Computed values

DFT-r2SCAN run on C40 chromium disilicide, Te_Si center, 1 in 18 finished: net spin moment of the cell = 2 μB, largest spin moment on one atom = 0.672 μB
optPBE-vdW run on NpCuPO in P4/nmm, (100) surface, 5.6 Å film finished: magnetic moment = 0.79 μB per atom
DFT-PBEsol run on Hf5Ge3 in P63/mcm, Ru substituting for Hf (15-fold site), 1 in 20 finished: density of states within about 0.4 eV of the Fermi level = 0.544 states/eV per atom
HSE06+D3 run on GaSBr in Pmn21, Al substituting for Ga, 1 in 8 finished: lattice constant a = 3.707 Å, lattice constant b = 8.170 Å, lattice constant c = 5.299 Å, mean distance from the doped site to its 4 nearest neighbours = 2.277 Å, change in volume per atom = 0.369 %
r²SCAN+SOC run on monoclinic GaTi4Ge7 in C2 finished: density of states within about 0.4 eV of the Fermi level = 0.272 states/eV per atom
DFT-r2SCAN run on monoclinic Ti11Sb5 in C2, N_i^0 center, 32-atom cell, Sb-rich finished: formation energy = -2.19 eV
N12 run on orthorhombic Ag3Ni4Co in Cmmm (remark: doubtful: the cell and its end members may not have kept one structure) finished: energy of mixing from Ni5Ag3 and Co5Ag3 in the Cmmm structure = -4.348 meV/atom
HSE06+D3(BJ) run on trigonal TiHfS2Se2 in P3m1, N_S center (site 2 of 4), 1 in 12 finished: calculated widest gap near the Fermi level = 0.384 eV, calculated gap between filled and empty levels = 0.000 eV
DFT-HSE06 run on Cs2SnCl2At2 in I4/mmm, (100) surface, 8.3 Å film finished: surface energy = 0.14 J/m²
DFT-HSE06 run on orthorhombic CoLa3 in Pnma, (100) surface plane, 10.4 Å film (remark: doubtful: it includes the strain energy of another functional's geometry) finished: surface energy = 0.87 J/m²
PBEsol+SOC run on monoclinic CrUO4 in P2_1/c, (001) surface plane, 10.7 Å film finished: magnetic moment = 0.61 μB per atom
WC run on cubic SnCu4Ag in F-43m, Al_Sn center, 1 in 4 (remark: doubtful: it includes the strain energy of another functional's geometry) finished: substitution energy = -0.25 eV
DFT-HSE06 run on orthorhombic ZnCu4Sr2Si3 in C222, As_Si center (4-fold site), 1 in 9 (remark: doubtful: it includes the strain energy of another functional's geometry) finished: substitution energy = -0.75 eV
DFT-PBEsol run on tetragonal LuSbO4 in P4/nbm finished: volume = 11.9 Å³ per atom
r²SCAN+D3(BJ)-ATM run on tetragonal Mo5Ta4Ti in P4/mmm, (110) surface plane, 9.0 Å film (remark: doubtful: it includes the strain energy of another functional's geometry) finished: surface energy = 2.98 J/m²
vdW-DF3-opt1 run on Au4Cu in I4/mmm, Pd substituting for Au (next to 8 Au and 4 Cu), 1 in 20 (remark: doubtful: it includes the strain energy of another functional's geometry) finished: substitution energy = -0.36 eV
DFT-PBEsol run on cubic CuV4Te8 in F-43m, (001) surface plane, 16.1 Å film finished: work function = 4.90 eV
DFT-PBEsol run on monoclinic Ga2Sr4SiGeN2 in Pm finished: bulk modulus = 54 GPa
AM05 run on monoclinic Zn2Hg3Cd2Te7 in Cm, V_Te^0 center (site 2 of 7), 42-atom cell, from the pure elements (remark: doubtful: it includes the strain energy of another functional's geometry) finished: formation energy = 2.41 eV
r²SCAN+SOC run on hexagonal Al2Pt3La in P6/mmm, Al_i^0 center, 36-atom cell, from the pure elements (remark: doubtful: it includes the strain energy of another functional's geometry) finished: formation energy = 1.90 eV
optB88-vdW run on RhPt2Al3 in P4/mmm, (110) surface, 6.2 Å film (remark: doubtful: it includes the strain energy of another functional's geometry) finished: surface energy = 1.58 J/m²
DFT (LDA) run on orthorhombic Ru5Nb2Ta in Pbam, (100) surface plane, 10.8 Å film finished: work function = 4.07 eV
PET-OMat-S (machine-learned potential) run on Ga4PAs2Sb in I-4 finished: elastic constant C44 = 47.48 GPa, Poisson's ratio (Hill average) = 0.229, Vickers hardness (empirical estimate) = 5.774 GPa, longitudinal speed of sound in a polycrystal = 4.698 km/s, transverse speed of sound in a polycrystal = 2.785 km/s, elastic Debye temperature = 316.3 K
DFT-r2SCAN run on trigonal Al6Au3Co in P3m1, (11-20) surface plane, 8.5 Å film finished: work function = 4.66 eV
MACE-MPA-0 (machine-learned potential) run on monoclinic VZr2N2 in C2/m finished: bulk modulus = 208 GPa
DFT-HSE06 run on monoclinic ordered Ga0.4Al0.6P in Cm finished: calculated widest gap near the Fermi level = 2.186 eV, calculated gap between filled and empty levels = 2.186 eV
MS1 run on orthorhombic AlZn3Y4 in Pmmm finished: density of states within about 0.4 eV of the Fermi level = 0.715 states/eV per atom
DFT-r2SCAN run on monoclinic SnIn2GeTe4 in P2/m, Sb_Ge center, 1 in 4 finished: density of states within about 0.4 eV of the Fermi level = 0.382 states/eV per atom
DFT-HSE06 run on triclinic Al3In3PAs5 in P1 finished: calculated widest gap near the Fermi level = 1.544 eV, calculated gap between filled and empty levels = 1.544 eV
DFT-r2SCAN run on trigonal Ga3Co2Ti3 in P31m finished: density of states within about 0.4 eV of the Fermi level = 0.514 states/eV per atom
DFT-HSE06 run on Sc3NiZn2 in Cmmm, (100) surface, 11.6 Å film (remark: doubtful: it includes the strain energy of another functional's geometry) finished: surface energy = 1.28 J/m²
HISS run on rhombohedral ordered MgSe0.5Te0.5 in R-3m, (11-20) surface plane, 6.0 Å film finished: calculated band gap = 0.92 eV